DFT results

(110) V2MoCr surface (space group Fm-3m, no. 225), film thickness 12.6 Å by MS0 (remark: doubtful: it includes the strain energy of another functional's geometry) => surface energy 3.03 J/m²
(010) ordered CdS0.5Te0.5 surface (space group Pmc21, no. 26), film thickness 22.5 Å by MS1 (remark: doubtful: it includes the strain energy of another functional's geometry) => surface energy 0.23 J/m²
(110) Hf3TaNi2 surface (space group Fmm2, no. 42), film thickness 4.4 Å by r²SCAN+rVV10 (remark: doubtful: it includes the strain energy of another functional's geometry) => surface energy 2.42 J/m²
(101) ZrNi2Ge3 surface (space group I4/mmm, no. 139), film thickness 7.7 Å by rev-vdW-DF2 (remark: doubtful: it includes the strain energy of another functional's geometry) => surface energy 1.68 J/m²
(001) WRh3 surface (space group Pmmn, no. 59), film thickness 9.5 Å by rev-vdW-DF2 (remark: doubtful: it includes the strain energy of another functional's geometry) => surface energy 2.85 J/m²
Ca3Cu4Ga4 (space group I-43m), (100) surface, 11.2 Å film by r²SCAN+D4 => surface energy 1.43 J/m²
(001) HgSn3SbAs surface (space group P21/m, no. 11), film thickness 8.9 Å by BEEF-vdW (remark: doubtful: it includes the strain energy of another functional's geometry) => surface energy 0.23 J/m²
WIr2Ga (space group P4/mmm), (110) surface, 6.0 Å film by r²SCAN+SOC (remark: doubtful: it includes the strain energy of another functional's geometry) => surface energy 2.66 J/m²